When a surface Si atom (bonded to H and 2 Si, and to Br of the adsorbate; 0.6 Å above the adsorbate-free surface's top heavy atom) beside reacted Br2 (split into 2 × Br (on Si)) on hydrogen-passivated Si(111) surface with one H per outermost Si atom (coverage 0.87 × 10¹⁴ cm⁻²) is calculated with r²SCAN ΔSCF on r²SCAN+rVV10 geometries (remark: its lab check passed, but had no case like this; other products may be lower), the Si 2p3/2 BE (vs. E_vac of the adsorbate-free surface, one-point calibration to experiment) is 104.91 eV, the Si 2p3/2 CLS relative to the substrate component is 0.92 eV, the initial-state contribution to the Si 2p3/2 core-level shift relative to the substrate peak is 0.59 eV and the final-state (screening) contribution to the Si 2p3/2 binding energy shift from the substrate line is 0.33 eV.